1. OTi3 [P312, No. 149], at 300 K: r2SCAN meta-GGA heat-carrier mean free path (median) 50 nm, median group velocity v_g of the heat carriers 4.0 km/s, median heat-carrier lifetime 12 ps